V3PdAu2(001) slab (Pmmn)
functional: DFT (r2SCAN)
surface formation energy: 1.53 J m-2

Al2Ge2O7 (P-1), (010) surface
functional: DFT (r2SCAN)
surface formation energy: 1.24 J m-2

LiBaLaIrO6 (F-43m), (110) surface
functional: DFT (r2SCAN)
surface formation energy: 0.80 J m-2

SrHfS4(103) slab (P42/mmc)
functional: r²SCAN+rVV10
surface formation energy: 0.36 J m-2

Ca2SnS4(010) slab (Cmmm)
functional: r²SCAN+rVV10
surface formation energy: 0.53 J m-2

Be2SiC2(10-13) slab (P63mc)
functional: DFT (r2SCAN)
remark: may be polar
surface formation energy: 2.53 J m-2

tetragonal tungsten silicide(101) slab (I4/mmm)
functional: DFT (r2SCAN)
surface formation energy: 2.27 J m-2

phosphorus(III) iodide(10-13) slab (P63)
functional: DFT (r2SCAN)
surface formation energy: 0.04 J m-2

tetraboron carbide(010) slab (Cc)
functional: DFT (r2SCAN)
surface formation energy: 3.75 J m-2

ordered Ge0.625Si0.375O2(11-2) slab (C2)
functional: DFT (r2SCAN)
surface formation energy: 1.30 J m-2

Ti4Co3Pd9(10-10) slab (P-3m1)
functional: DFT (r2SCAN)
surface formation energy: 1.92 J m-2

BaCa2MnPHF4(01-15) slab (R3m)
functional: DFT (r2SCAN)
remark: may be polar
surface formation energy: 0.59 J m-2